Simulation summary

Sr3Sc2O5Cl2 (space group I4/mmm, tetragonal) / DD-r2SCANH with spin-orbit coupling / DD-r2SCANH minimum direct gap minus fundamental gap 0.27 eV
LaRhO3 (space group Pnma, orthorhombic), temperature: 300, mass of: La, mass: 209.0 / Boltzmann equation in PET-OMat, on a structure that the potential relaxed and DFT didn't, with La's mass set to 209 / direction-averaged lattice thermal conductivity κ_lat at 300 K from the phonon BTE with a machine learning potential and one element's atomic mass altered 3.99 W m-1 K-1 / phonon thermal conductivity κph in the best heat-conducting direction at 300 K with the mass of one atomic species altered (Boltzmann transport, machine learning interatomic potential) 4.05 W m-1 K-1 / lattice thermal conductivity along the least conductive direction at 300 K (BTE, machine-learned potential, atomic mass of one element changed) 3.95 W m-1 K-1 / lattice thermal conductivity anisotropy ratio κ_max/κ_min at 300 K (BTE, machine-learned potential, one element's mass changed) 1.03 / isotopically pure κ_lat at 300 K (orientational average, phonon BTE, machine-learned force field, mass substitution on one element) 4.00 W m-1 K-1 / MLIP-BTE average phonon linewidth normalized by frequency at 300 K with mass substitution on one element 3.1 %
LuHgSeBr (space group Cmcm) / hybrid DFT (HSE06) / theoretical lowest direct bandgap 1.49 eV
(HF)(NF3) (space group P2_1, monoclinic) / DD-r2SCANH / DD-r2SCANH minimum direct gap minus fundamental gap 0.05 eV
Ba2MgP2 (space group Ibam) / perturbation theory for the dielectric response (r2SCAN) / electronic dielectric constant used for the polaron calculation 7.62
Ti2O3(TeO3) (space group P2_1, monoclinic) / r2SCAN+D4 (remark: without LO-TO splitting) / highest optical phonon frequency at Γ 824 1/cm
Li2HgI4 (space group Pmm2, orthorhombic) / hybrid DFT (HSE06) / net magnetic moment μ 0.00 μB/atom
Ge2O3Te (space group Ima2) / DFT (r2SCAN) / static dielectric constant ε0 in the Fröhlich polaron model 5.8
LiMgCdIn (space group F-43m, cubic) / DFT-PBEsol / mean atomic volume 20.1 A^3/atom
Zr2Ag2Al (space group I4/mmm) / DFT (r2SCAN) / planar-surface αs 39 % / Q_LSP (−ε′/ε″) at 300 nm 0.47 / reflectivity at 300 nm 54 % / visible light transmission (VLT) at 10 nm film thickness 19 % / polarization contrast in reflectance at 300 nm 2 points / middle principal plasma frequency normalised by the highest 1
BeO (space group Pnnm), temperature: 300, bands: hse06, carriers: holes, doping: 19 / perturbation theory (r2SCAN) / AMSET input high-frequency relative permittivity 2.9
NaTaWB6 (space group R3m) / phonons alone in r2SCAN, at 300 K / electron MFP at 300 K from r²SCAN 24.2 nm